Calculated properties

hydroxylated α-Al₂O₃(0001) termination with 15.3 μ-OH/nm², F atom (bonded to Al; accepting 2 H bonds from O) of intact adsorbed AlMe2F, at a coverage of 0.73/nm² / r2SCAN ΔSCF on r2SCAN+rVV10 geometries (remark: its lab check passed, but had no case like this) / F 1s XPS peak position on a binding-energy scale zeroed at the adsorbate-free surface's vacuum level and calibrated with one measured line: 689.38 eV